Calculated properties

Ga₂MgAg₂Y₂ (C2/m, #12) / DFT-r2SCAN / density 6.243 g/cm³ / mean distance to the nearest neighbour 2.739 Å / lattice constant a 10.30 Å / lattice constant b 4.550 Å / lattice constant c 6.632 Å / β of the conventional cell 107.6 °
AgNi₂Mg₄Li₂ (Cm, #8) / DFT-PBEsol / density 3.917 g/cm³ / mean distance to the nearest neighbour 2.651 Å / mean distance from Mg to its 14 nearest neighbours 2.935 Å / mean distance from Li to its 14 nearest neighbours 2.927 Å